Calculated properties

[HSE12] MoMnFeGa [F-43m]: average volume per atom = 12.1 Å3/atom